Calculated properties

Compound	Case	Theory	Remark	Result
gas-phase reaction CH3CHNH → CH3CN + H2	-	RPBE//PBE0-D3(BJ)	the same calculation in ωB97M-V missed its lab check on main-group barriers	enthalpy of activation at 298 K for a single step 350.4 kJ/mol
amorphous Ga-Zn-O with Ga:Zn = 1:1	Zn atom (neighbours O at 1.92, 1.94 and 2.14 Å; H at 1.68 Å; nearest metal Zn at 3.05 Å; 1.68 Å from the defect) at an O vacancy holding one H (charge +1; as H on metal; the missing O was bonded to 2 Ga and 2 Zn; nearest metals Zn at 1.8 Å, Zn at 2.0 Å, Ga at 2.5 Å, Zn at 3.0 Å and Ga at 3.0 Å)	DFT (r2SCAN)	such values missed their lab check; a learned potential made the glass	⁶⁷Zn quadrupolar coupling constant C_Q 16.6 MHz; asymmetry parameter η of the electric field gradient tensor 0.57
wurtzite GaN alloyed with Gd at 16.7% of the cation sites	(0001) film at 0% biaxial strain, one quasi-random Ga40Gd8N48 cell, uniform polarization reversal through the layered hexagonal structure	DFT (PBEsol)	-	spontaneous polarisation along c, taken as half the switched charge 120.6 μC/cm²
an adlayer of atomic I on N/Ti-terminated TiN(100)	1.07 nm² cell	rev-vdW-DF2	not checked against measurements	average formation energy per adsorbate at a coverage of 0.9 nm⁻², relative to gas-phase I2 -1.86 eV; average formation energy per adsorbate at a coverage of 1.9 nm⁻², relative to gas-phase I2 -1.76 eV; average formation energy per adsorbate at a coverage of 2.8 nm⁻², relative to gas-phase I2 -1.68 eV; average formation energy per adsorbate at a coverage of 3.7 nm⁻², relative to gas-phase I2 -1.63 eV; average formation energy per adsorbate at a coverage of 4.7 nm⁻², relative to gas-phase I2 -1.56 eV; average formation energy per adsorbate at a coverage of 5.6 nm⁻², relative to gas-phase I2 -1.51 eV
gas-phase dissociative ionization e⁻ + HNEt2 → CH3CH2NHCH2CH2⁺ (rearranged) + H + 2 e⁻	parent molecule: diethylamine	CCSD(T)//ωB97X-D3(BJ)	-	thermochemical onset at 0 K 9.08 eV
clean (0001) surface of ruthenium	reaction HfCp2Cl2 → C10H9Cl2Hf* + H* (by C-H scission; HfCp2Cl2 = dichlorobis(cyclopentadienyl)hafnium) at a full inhibitor layer of acetylacetone (enol) (bound by Hacac → C5H7O2* + ½ H2; 2.5 per nm²), 1.57 nm² cell	r2SCAN+rVV10	not checked against measurements; the inhibitors move aside, over an unknown barrier	reaction energy from the separated reactants to the adsorbed products 0.14 eV
a single Mo adatom on Cu(100) with Si in a quarter of its top layer	-	transition-state theory on PBEsol with r2SCAN+rVV10's prefactor	not checked against measurements; the adatom is metastable, as it's lower once it enters or rearranges the surface; functionals disagree on its spin; the added element's arrangement is assumed; the prefactor is assumed, and may be tenfold off; only a scale, as the barrier is under 3 kT	atomic exchange rate per path, adatom with surface atom, at 250 °C 2.7e+11 s⁻¹; atomic exchange rate per path, adatom with surface atom, at 400 °C 4.8e+11 s⁻¹
gaseous GaCl2(NMe3)	name: dichloro(trimethylamine)gallium	binary-encounter-Bethe (BEB) theory on Hartree-Fock orbitals with an ωB97M-V threshold	not checked against measurements	total electron-impact ionization cross section at 50 eV 17.9 Å²; total electron-impact ionization cross section at 70 eV 19.0 Å²; total electron-impact ionization cross section at 100 eV 18.5 Å²; total electron-impact ionization cross section at 200 eV 14.8 Å²; total electron-impact ionization cross section at 500 eV 8.81 Å²; total electron-impact ionization cross section at 1000 eV 5.41 Å²
monoclinic (P21/c) ZrO2 with Tm on 18.8% of the cation sites and compensating vacancies on 4.69% of the O sites	stress-free, one quasi-random Zr26Tm6O61 cell	r2SCAN+rVV10	the monoclinic phase is strongly distorted	average Bader charge per Tm atom 2.20 e; average Bader charge per Zr atom 2.67 e; average Bader charge per O atom -1.36 e
one Au atom on free-standing monolayer 1H-MoS2 with a vacancy of one Mo and three of its S neighbours (cut from the upper face)	at the transition state for passing through	r2SCAN+rVV10	-	distortion energy of the sheet 0.97 eV
amorphous In-Ga-Zn-O (In:Ga:Zn = 1:3:2)	Ga atom (bonded to 4 O; 3.56 Å from the defect) (the lower in coupling of 2 such) at an O vacancy holding one H (charge -1; as H on metal; the missing O was bonded to 3 Ga; nearest metals Ga at 1.6 Å, Ga at 1.8 Å, Ga at 2.1 Å, Ga at 3.4 Å and Ga at 3.6 Å)	HSE06 on r2SCAN geometries	such values missed their lab check; a learned potential made the glass; metals trap two of the electrons, and in HSE06 such forms are almost never as stable as charge +1	⁷¹Ga quadrupole coupling constant (C_Q) 15.4 MHz
shorted parallel-plate capacitor made of (0001)-oriented WZ Zn₀.₆₇Mg₀.₃₃O and (111)-oriented, niobium-terminated NbN electrodes	8 cation planes thick, ordered alloy with zigzag chains of the rarer cation, rock-salt NbN strained to fit the film, single domain	LDA on r2SCAN+rVV10 geometries	the same calculation in r2SCAN+rVV10 missed its lab check; an interface reacted; carriers spilled into the film in r2SCAN+rVV10, so barriers and fields reflect a pinned band edge, not the interface; includes any change in the interface's bonding	Φ_n(P away from electrode) − Φ_n(P toward electrode) 0.65 eV
gas-phase dissociative electron attachment e⁻ + CrMe → Cr⁻ + CH3	-	B2GP-PLYP-D3(BJ)//ωB97X-D3(BJ)	not checked against measurements	thermochemical onset at 0 K 1.42 eV
wurtzite GaN	interstitial H atom, charge +1, no free-carrier scattering, 1e20 defects/cm³	PBEsol (partly with r2SCAN force constants) + T-matrix and Boltzmann transport	the same calculation in r2SCAN missed its lab check on dopants that give free carriers; the defect's scattering is probably a little low; rough, as an atom is too loosely held to be harmonic	mean phonon-defect scattering rate τ⁻¹ at 1 THz from the force-constant perturbation V_K alone 1.2 ns⁻¹; mean phonon-defect scattering rate τ⁻¹ at 1.5 THz from the force-constant perturbation V_K alone 11 ns⁻¹; mean phonon-defect scattering rate τ⁻¹ at 2 THz from the force-constant perturbation V_K alone 93 ns⁻¹; mean phonon-defect scattering rate τ⁻¹ at 3 THz from the force-constant perturbation V_K alone 110 ns⁻¹; mean phonon-defect scattering rate τ⁻¹ at 4 THz from the force-constant perturbation V_K alone 61 ns⁻¹; mean phonon-defect scattering rate τ⁻¹ at 6 THz from the force-constant perturbation V_K alone 54 ns⁻¹
a-Si₃N₄ surface bearing 4.3 NH₂ groups and 4.3 NH groups per nm²	reaction [C6H4N3]* + Mo(CO)6 → [C6H4N3]Mo(CO)5* + CO at a full inhibitor layer of benzotriazole (bound by benzotriazole + NH2* → C6H4N3* + NH3; 3.4 per nm²), less one molecule per cell,, 1.16 nm² cell, gas at 10 Pa	transition-state theory on r2SCAN+rVV10	not checked against measurements; an unconfirmed saddle; its edge-sharing tetrahedra may be unusually reactive; one patch of a glass that a learned potential made; the separated products may be too high; the slab has a lower form; with estimated vibrations	log10(r_net / s⁻¹) per site at 150 °C, competing reactions neglected -9.2; log10(r_net / s⁻¹) per site at 250 °C, competing reactions neglected -7.4; log10(r_net / s⁻¹) per site at 350 °C, competing reactions neglected -6.2
Cl-atom loss on electron ionization of gaseous MgHCl (products: MgH⁺ + Cl + 2 e⁻)	-	CCSD(T)//ωB97X-D3(BJ)	not checked against measurements	thermochemical onset at 0 K 11.81 eV